DFT results

## Y3RuZn2 in P4/mmm
vdW-DF3-opt2 results
density of states within about 0.2 eV of the Fermi level: 0.845 states/eV per atom